Simulation summary

amorphous InGaZnO4 of low density (5.53 g/cm³), Ga atom (bonded to 4 O; 3.86 Å from the defect) at an O vacancy holding two H (charge 0; as two H on metals; the missing O was bonded to 1 In, 1 Ga and 1 Zn; nearest metals Zn at 2.6 Å, In at 2.6 Å, Ga at 2.7 Å, Zn at 2.9 Å and Zn at 3.2 Å) by r²SCAN (remark: not checked against measurements; a learned potential made the glass; with the core hole its sign may differ) -> initial-state gallium 1s core-electron binding energy minus its mean value in the film without defects 0.64 eV, Ga 1s binding energy shift in the initial-state approximation, relative to the same atom without the defect 0.50 eV